{"compound": "La6SbBi2As3", "space_group": "C2", "method": "vdW-DF2", "remark": "doubtful: it includes the strain energy of another functional's geometry", "ΔE_mix vs. C2/m La6SbBi5 and C2/m La6SbAs5 [meV per atom]": 25.29}